crystal	symmetry	system	method	result
InCl	-	sheet	LDA	hole effective mass (harmonic mean over directions) 0.621 m0; average in-plane Young's modulus of the sheet 11.89 N/m
Sr3Zr2TiO9	Cmmm	applied [010]–[100] shear of +2.25%	AM05	hole effective mass (harmonic mean over directions) 1.380 m0